Simulation summary

* CsFeGaF6 [No. 5]: r2SCAN+U site moments (Fe) 3.50 μB